## ScOs2 [P63/mmc]
DFT-r2SCAN results
ΔHf: -0.4 eV/atom

## PbZrO3 [R3m]
DFT-HSE06 results
D_calc: 7.85 g/cm^3
energy relative to the most stable decomposition products: 41 meV/atom
observed: PbZrO3 (Pbam): density = 8.3 g/cm³

## Sc3C4 (100) surface [P4/mnc]
DFT-r2SCAN results
vacuum work function: 2.6 eV

## AgBiS2 [Pnma]
DFT-HSE06 results
theoretical band gap Eg: 1.9 eV
observed: AgBiS2 (phase not stated): optical gap = 0.9 eV (reflectivity)